Crystal  System  Method  Remark  Overall reaction energy per atom removed [eV]
β-ZrF4(100) with one additional formula unit of ZrF4  reaction Zr* + 4 F* + 3 HBr(g) → ZrFBr3(g) + 3 HF(g) at the added Zr atom (originally bonded to 6 F), 1.54 nm² cell  r²SCAN+rVV10  this method missed its lab check on which materials etch  2.57
fluorinated monoclinic HfO2(-111) surface at a F coverage of 18.3 nm⁻²  reaction Hf* + 4 F* + 4 Ga(NMe2)3(g) → Hf vacancy + Hf(NMe2)4(g) + 4 GaF(NMe2)2(g) at a top Hf atom (originally bonded to 6 F; already out on the surface, 6.3 Å from its lattice site), in a rebuilt form of the surface, 1.31 nm² cell  HSE06-D3(BJ)//r²SCAN+rVV10  r2SCAN+rVV10 missed its lab check on which materials etch; the surface has many rebuilt forms, and lower ones may exist; the surface is metastable, as it has a lower form  4.24
MgF2(110) facet  reaction Mg* + 2 F* + NMe3(g) → Mg vacancy + MgF2(NMe3)(g) at a top Mg atom (originally bonded to 5 F), 1.58 nm² cell  HSE06-D3(BJ)//r²SCAN+rVV10  not checked against measurements  4.62